Computed values

compound  space group  functional  remark  result
BaPdZn3  I4mm, #107  hybrid DFT (HSE06)  -  volume 22.2 Å³ per atom
Sc2PbTiO6  R3, #146  AM05  -  mean electronic relative permittivity 6.159; long-wavelength refractive index (mean over directions) 2.482; birefringence (extraordinary less ordinary index) -0.089
LaYP2  P4/mmm, #123  WC  doubtful: it includes the strain energy of another functional's geometry  energy of mixing from LaP and YP in the Fm-3m structure 48.77 meV/atom
Hf2V2CN2  Imm2  DFT (PBEsol)  -  volume 11.5 Å³ per atom